Al7Ir2Ca in No. 139 by PBEsol => lowest optical phonon at the zone centre (negative if imaginary) 82.94 cm⁻¹
Ga8N7Sb in No. 121 by PET-OMat-S (machine-learned potential) => lowest optical phonon at the zone centre (negative if imaginary) 85.78 cm⁻¹
Fe2Co2In in R-3m by PET-OMat-S (machine-learned potential) => lowest optical phonon at the zone centre (negative if imaginary) 169.2 cm⁻¹
Ti4HfN5 in No. 139 by PBEsol => lowest optical phonon at the zone centre (negative if imaginary) 119.8 cm⁻¹
Al2InSb3 in No. 44 by r²SCAN => lowest optical phonon at the zone centre (negative if imaginary) 52.42 cm⁻¹
Ga4InAs3P2 in No. 160 by PET-OMat-S (machine-learned potential) => lowest optical phonon at the zone centre (negative if imaginary) 37.59 cm⁻¹
Ni2PdGe4 in No. 166 by PET-OMat-S (machine-learned potential) => lowest optical phonon at the zone centre (negative if imaginary) 86.53 cm⁻¹
BiIn in No. 129, (100) biaxial strain, ε = +1.5% by r²SCAN => lowest optical phonon at the zone centre (negative if imaginary) 36.50 cm⁻¹
CO2 phase III, (010) plane strained biaxially by +2.25%, remaining dimensions unchanged by PET-MAD-S 1.6+D3(BJ) (machine-learned potential) => lowest optical phonon at the zone centre (negative if imaginary) 50.85 cm⁻¹
Ga2In4P5As in No. 156 by GFN1-xTB (tight binding) => lowest optical phonon at the zone centre (negative if imaginary) 26.67 cm⁻¹
SnTi2Cd2O8 in No. 12 by SevenNet-0 (machine-learned potential) => lowest optical phonon at the zone centre (negative if imaginary) 70.00 cm⁻¹
Sr2UMnO6 in Fm-3m by r²SCAN (remark: doubtful) => lowest optical phonon at the zone centre (negative if imaginary) -1716 cm⁻¹